{"formula": "rutile TiO2 with 1 Mg for Ti and 1 O vacancy in 8 formula units", "case": "lowest arrangement found, (110) film clamped to the lattice of IrO2, space group P1", "xc": "LDA", "remark": "not checked against measurements; for one orientation of the dopants; the film keeps a shear from its dopants' order", "in-plane misfit strain from the basal lattice constant (tensile positive) [%]": -2.74, "in-plane misfit strain from the c lattice constant (tensile positive) [%]": 6.35}
{"formula": "rutile TiO2 supercell (8 formula units) containing 1 oxygen vacancy and 2 Al substituting for Ti", "case": "lowest arrangement found, (110) film strained 50% of the way to the lattice of SnO2, space group P1", "xc": "r2SCAN+rVV10", "remark": "not checked against measurements; the film keeps a shear from its dopants' order", "in-plane misfit strain from the basal lattice constant (tensile positive) [%]": 2.35, "in-plane misfit strain from the c lattice constant (tensile positive) [%]": 4.19}